Calculated properties

Ga6NP3As2 (Pm, No. 6), neutral Ga on the P site (site 3 of 3), 24-atom cell by r2SCAN => average outward movement of the atoms coordinating the defect site 0.070 Å, max. displacement of host atoms 0.119 Å
NiRe2O8 (nickel(II) perrhenate) (P-3m1, No. 164), neutral Ni on the Re site, 33-atom cell by r2SCAN+rVV10 => average outward movement of the atoms coordinating the defect site -0.083 Å, max. displacement of host atoms 0.510 Å
Zr2Ti2CrN5 (R3m, No. 160), neutral Ti on the Zr site (site 2 of 2), 40-atom cell by r2SCAN => average outward movement of the atoms coordinating the defect site -0.061 Å, max. displacement of host atoms 0.069 Å
In6GaP5As2 (Cm), neutral In vacancy (site 3 of 6), 42-atom cell by r2SCAN => average outward movement of the atoms coordinating the defect site -0.369 Å, max. displacement of host atoms 0.406 Å
IrCu7 (P4/mmm, No. 123), neutral missing Cu atom (site 2 of 4), 32-atom cell by r2SCAN => average outward movement of the atoms coordinating the defect site -0.020 Å, max. displacement of host atoms 0.027 Å
ScPd14Au (P4/mmm, No. 123), neutral missing Pd atom (site 3 of 5), 32-atom cell by r2SCAN => average outward movement of the atoms coordinating the defect site -0.039 Å, max. displacement of host atoms 0.047 Å
Al5P2Sb3 (I-4m2, No. 119), neutral Al on the Sb site (site 2 of 2), 50-atom cell by r2SCAN => average outward movement of the atoms coordinating the defect site -0.039 Å, max. displacement of host atoms 0.141 Å
Hf5VC2N4 (P3m1, No. 156), neutral N on the C site (next to 3 Hf and 3 V), 48-atom cell by r2SCAN (remark: doubtful) => average outward movement of the atoms coordinating the defect site 0.070 Å